DFT results

formula	system	method	remark	ionisation energy (vertical) [eV]	IP_ad [eV]	vertical electron affinity [eV]	EA_adiab [eV]	VDE (anion) [eV]
gaseous InMe(SH)	name: methyl(sulfanyl)indium	r²SCAN-D4//ωB97X-D3(BJ)	not checked against measurements	7.51	6.62	1.30	1.81	2.00
gaseous CrO2F2	name: difluorodioxochromium	PBE0-D3(BJ)//ωB97X-D3(BJ)	not checked against measurements; the double hybrid and the other functionals disagree	12.73	12.29	3.02	3.66	4.24